{"formula": "cyclo[C(CH2CH3)(O)CCCHCH]* + O* → cyclo[C(CH2CH3)(O)CCCCH]* + OH* on Ru(10-15)", "xc": "harmonic transition-state theory on optB88-vdW//rev-vdW-DF2", "remark": "the same calculation in rev-vdW-DF2 missed its lab check on barriers", "log10 of the site-normalized forward rate constant in s⁻¹ at unit coverages, 200 °C": -5.1, "log10 of the site-normalized forward rate constant in s⁻¹ at unit coverages, 300 °C": -1.8, "log10 of the site-normalized forward rate constant in s⁻¹ at unit coverages, 400 °C": 0.5, "log10 kb (s⁻¹ per site, unit coverages) at 300 °C": 1.8}
{"formula": "CO2* → CO* + O* on Mo(110) precovered with 10.7 × 10¹⁴ CO cm⁻²", "case": "A = 1.12 nm²", "xc": "harmonic transition-state theory on RPBE//rev-vdW-DF2", "remark": "the saddle is mainly another motion than the bond's breaking", "200 °C forward rate constant, log10(k/s⁻¹)": -8.3, "300 °C forward rate constant, log10(k/s⁻¹)": -5.1, "400 °C forward rate constant, log10(k/s⁻¹)": -2.8, "log10 kb (s⁻¹ per site, unit coverages) at 300 °C": 0.0}